Computed values

compound; system; theory; remark; result
the reaction Ta(CH3O)5* → Ta(CH3O)4* + CH3O* on Si-terminated TaSi2(10-12); -; harmonic transition-state theory on RPBE//rev-vdW-DF2; -; "log10 of the reverse rate coefficient in s⁻¹ per surface site at 300 °C, for unit coverages of the reacting species -4.4; common logarithm of the reaction probability per molecule striking the surface from the gas at 300 °C -18.1"
amorphous oxide with a metal composition of In:Ga:Zn = 2:3:1; O atom (bonded to 1 In and 2 Ga at 1.88 to 2.17 Å), defect-free, quenched sample 2; r2SCAN with semicore states; "such values missed their lab check; a learned potential made the glass"; electric quadrupole coupling constant C_Q of the O-17 nucleus 4.85 MHz
Cu adatom on free-standing 1L 1H-WSe2 with one V_W point defect; at the transition state for passing through; r2SCAN+rVV10; -; ΔE_def(sheet) 0.23 eV
aqueous cleavage of the Si-H bond of Si(NH2)3-H (a cluster model of hydrogen-rich nitride or polysilazane) by OH⁻; 3 further explicit waters, etchant at 1 mol/L, an alternative to the lowest path found, associative path; DLPNO-CCSD(T)/CBS//B3LYP-D4 plus ωB97M-V/SMD solvation; this method missed its lab check; largest free energy barrier at 25 °C measured from the reactants or any preceding minimum 67.9 kJ mol⁻¹
the aqueous cleavage of the Si-N bond of Si(OSiH3)2(OH)-NHSiH3 (a cluster model of silicon oxynitride) by H3PO4; 3 further explicit waters, etchant at 1 mol/L, associative path; PBE0-D3(BJ)/SMD//B3LYP-D4; "this method missed its lab check; ωB97M-V's Si-N barriers are far below those from measured etch rates"; "largest free energy barrier at 25 °C measured from the reactants or any preceding minimum 40.8 kJ mol⁻¹; log10 of the Eyring rate constant per bond (s⁻¹) at 25 °C and 1 M etchant 5.6"
the aqueous cleavage of the Si-H bond of SiH(GeH3)2-H (a cluster model of SiGe) by F⁻; 3 further explicit waters, etchant at 1 mol/L, associative path; ωB97M-V/C-PCM//B3LYP-D4; "this method missed its lab check; the change with temperature is unreliable"; log10 of the Eyring rate constant per bond (s⁻¹) at 80 °C and 1 M etchant -6.4
m-HfO2; fluorine atom occupying an oxygen lattice site (FO), threefold O site, charge +1, no free-carrier scattering, 1e20 defects/cm³, 300 K, relaxation-time approximation; HSE06 (partly with r2SCAN force constants) + T-matrix and Boltzmann transport; "the same calculation in r2SCAN missed its lab check on dopants that give free carriers; the defect's scattering is probably a little low; the host's anharmonic force constants fit less well than usual"; "frequency below which phonons carry 50% of the heat 2.3 THz; phonon mean free path (MFP) at which cumulative κ reaches 50% of the total 42 nm"
clean (111) facet of Cu; "reaction HfCp(NMe2)3 → Hf(C5H5)(NMe2)2* + NMe2* (HfCp(NMe2)3 = (cyclopentadienyl)tris(dimethylamido)hafnium) at a full inhibitor layer of pyrrole (bound by pyrrole → C4H4N* + ½ H2; 4.0 per nm²), less one molecule per cell,, 1.48 nm² cell"; rev-vdW-DF2//r2SCAN+rVV10; "not checked against measurements; a surface atom is drawn up, over an unknown barrier; the inhibitors move aside, over an unknown barrier"; reaction energy from the separated reactants to the adsorbed products -0.16 eV